Task: estimate the PBEsol result for MgO [P42/mnm] (on the lattice of ZnO).
Answer: average nearest-neighbor distance 1.952 Å and mean bond length between the Mg site and its 4 nearest neighbours 1.975 Å

Q: What does PET-OMAD-S (machine-learned potential) give for a two-dimensional structure of cadmium selenide?
A: The mean 2D Young's modulus is 25.19 N/m.

Q: What does PBEsol give for orthorhombic CoAg₃ [Pmmm]?
A: The net magnetic moment μ is 0.4 μB per atom.

Task: estimate the PBEsol result for monoclinic InGaAlP₃ [Cm].
Answer: E_f -0.4 eV/atom